SCAN+rVV10 predicts that Fr$_4$RbBr$_5$(100) surface [Immm, orthorhombic] (slab thickness = 10.2 Å) has a computed bandgap of 4.07 eV.

HSE06 predicts that Zr$_2$AuC(100) surface [Cmcm, orthorhombic] (slab thickness = 4.9 Å) has a computed bandgap of 0.00 eV.

r²SCAN gives Mg$_3$ZnGa$_4$(100) surface [Immm, orthorhombic] (slab thickness = 7.5 Å) a computed bandgap of 0.00 eV.

HSE12 gives TaW5Au2 [P-4m2] a computed bandgap of 0.00 eV.